## Al replacing Si at the (211) twin in C11b-structured MoSi2, one impurity atom per 0.85 nm²
RPBE results
remark: not checked against measurements
E_seg at the most stable segregation site, relative to a substitutional site in bulk MoSi2 (negative if bound): -0.58 eV